DFT results

Zr3Ni2Si4 [C2/m], Nb substitutional on Zr (13-fold site), 1 of 9 replaced by HISS => DOS near EF (about ±0.4 eV) 0.278 states/eV per atom
sudovikovite (PtSe2), Ti substitutional on Pt, 1 of 9 replaced by r2SCAN+rVV10 => DOS near EF (about ±0.4 eV) 0.178 states/eV per atom
Co8N [Fm-3m] by DFT-LDA => DOS near EF (about ±0.4 eV) 1.163 states/eV per atom, near-EF spin polarization -46.00 %, largest atomic spin magnetic moment 1.834 μ_B
Sc2VPt9 [P4/mmm], neutral Pt antisite on the Sc site, 24 atoms per supercell by DFT (PBEsol) => DOS near EF (about ±0.4 eV) 0.829 states/eV per atom, near-EF spin polarization 5.86 %
LaN2 [I4/mmm] by DFT-LDA => DOS near EF (about ±0.4 eV) 0.598 states/eV per atom
Y5RhAu4 [P4/mmm], neutral Y-site vacancy (site 2 of 3), 40 atoms per supercell by DFT (r2SCAN) => DOS near EF (about ±0.4 eV) 0.602 states/eV per atom
NbTa8 [I4/mmm] by DFT (PBEsol) => DOS near EF (about ±0.4 eV) 1.336 states/eV per atom
AmO2 [Fm-3m], N substitutional on O, 1 of 16 replaced by DFT (PBEsol) (remark: doubtful) => DOS near EF (about ±0.4 eV) 0.857 states/eV per atom, near-EF spin polarization 100 %
Ti2GaN MAX phase, Mo substitutional on Ti, 1 of 16 replaced by OFR2 => DOS near EF (about ±0.4 eV) 0.438 states/eV per atom
SnGe8C [Cm] by DFT (r2SCAN) => DOS near EF (about ±0.4 eV) 0.102 states/eV per atom
β-MoGe2, Mn substitutional on Mo, 1 of 9 replaced by hybrid DFT (HSE06) => DOS near EF (about ±0.4 eV) 0.160 states/eV per atom, near-EF spin polarization -31.53 %, net magnetic moment of the simulation cell (spin only) 3.062 μ_B, largest atomic spin magnetic moment 3.818 μ_B
Ge7C [Pm], Ga substitutional on Ge (site 3 of 7), 1 of 28 replaced by hybrid DFT (HSE06) => DOS near EF (about ±0.4 eV) 0.089 states/eV per atom